Simulation summary

Formula  Space group  Case  Method  Remark  Result
tungsten  #229  Hf_W at the 1/2⟨111⟩ screw dislocation, dislocation with b = 1/2⟨111⟩ lying along ⟨111⟩, defect–image distance 8.2 Å along the line  PBEsol  -  d_NN(Hf) at the dislocation core 2.72 Å; Löwdin atomic charge of Hf at the dislocation core -0.13 e; core-centre distance of the minimum-energy site 1.5 Å; excess Voronoi volume of the lowest-energy site, evaluated in the undecorated dislocation core 3.4 %
an extra Hf atom in hydrogenated amorphous silicon nitride (SiN:H) with 20% H  -  charge +4, mean over cells' lowest sites  r2SCAN  this method missed its lab check; the glass is a bond-switching model  distance from Hf to its nearest neighbor 2.06 Å